According to r2SCAN + spin-orbit coupling + Boltzmann transport with a constant mean free path, Pd13Ga5 (C2/m, no. 12) (r2SCAN structure, axes b < c < a) (remark: the same calculation in r2SCAN missed its lab check) has an apparent carrier density from the size of the mean Hall coefficient at 295 K of 2.68 ×10²² cm⁻³ and a Hall mobility at 295 K per nm of mean free path of 1.06 cm²/(V s). At the r2SCAN meta-GGA level, an O atom (bonded to 2 Ga and 1 Zn; 3.32 Å from the defect) at an O vacancy holding two H (charge +2; as one H on metal and a hydroxyl; the missing O was bonded to 2 In and 2 Ga; nearest metals Ga at 1.8 Å, In at 2.0 Å, Ga at 2.4 Å, In at 2.6 Å and In at 3.7 Å) in InGaZnO4 (amorphous, quench rate = 270 K/ps) (remark: such values missed their lab check; a learned potential made the glass) shows a quadrupole coupling C_Q of ¹⁷O of 5.13 MHz and a field-gradient asymmetry η of 0.60. At the optB88-vdW//r2SCAN+rVV10 level, TaCl5 adsorbed on a full inhibitor layer of aniline (bound by aniline → C6H6N* + ½ H2; 2.6 per nm²), less one molecule per cell, on bare Mo(110) slab (1.54 nm² cell) (remark: not checked against measurements) shows a molecular adsorption energy (negative if bound) of -3.42 eV. At the PBEsol + Landauer transport level, the Σ61 (650)[001] symmetric tilt grain boundary in fcc Al (remark: the same calculation in r2SCAN missed its lab check) shows a specific resistance of 0.228 fΩ m², a mean electron reflection probability of 24.9 % and a Landauer conductance per area of 1.093 ×10¹⁵ S/m².